In4Al3Sb4As3 (Imm2), on the lattice of Ga4Al3Sb4As3
functional: HSE06
calculated direct band gap: 1.278 eV

C12H10Cl2ZnN2O4 (P-1), +1.5% uniaxial strain parallel to [100]
functional: DD-PBE0
calculated direct band gap: 5.580 eV

PuRh2Si2 (I4/mmm), biaxial ε_∥ = +1%, (100) plane
functional: PBEsol
remark: not the ground state
lattice constant c: 10.16 Å
crystal density: 10.38 g cm⁻³
average nearest-neighbor distance: 2.517 Å
shortest center-to-vertex distance in the Si coordination polyhedron: 2.376 Å
distance from Si to its farthest first-shell neighbor: 2.466 Å
ε_zz (z normal to the (100) plane): -0.891 %

Ag2CuSn2 (I4/mmm)
functional: HISS
frequency of the lowest Γ-point optical mode (negative values denote imaginary frequencies): 27.68 cm⁻¹